GeSiN2O (P2_1, no. 4), ε_biax = +3% in the (100) plane
functional: DFT (PBE)
lattice constant a: 5.346 Å
lattice constant b: 5.178 Å
lattice constant c: 5.592 Å
density: 3.497 g/cm³
mean distance to the nearest neighbour: 1.717 Å
shortest distance from Si to its first shell of neighbours: 1.645 Å

BiGa (R-3m, no. 166)
functional: DFT (r2SCAN)
remark: doubtful: it includes the strain energy of another functional's geometry
energy relative to the CsCl type structure: 46.76 meV/atom

BeO (P42/mnm)
functional: DFT (r2SCAN)
calculated smallest direct gap: 7.918 eV
expt.: BeO (P63mc): band gap = 10.5 eV

Ga2AlLi2As (P3m1, no. 156), ε_biax = -1.5% in the (10-10) plane
functional: DFT (PBEsol)
volume: 17.6 Å³/atom

Bi2Mo3Zr3 (R32, no. 155)
functional: DFT (r2SCAN)
calculated band gap: 0.00 eV

NiMg2Sr2F10 (C2/m, no. 12)
functional: PBE+U
largest spin moment on one atom: 1.840 μB

rhombohedral Sb (R-3m), -1.5% uniaxial strain along [1-100]
functional: DFT (PBE)
remark: doubtful
density of states within about 0.2 eV of the Fermi level: 0.077 states/eV per atom

NbMo3N4 (P2/m)
functional: SCAN
density of states within about 0.2 eV of the Fermi level: 0.467 states/eV per atom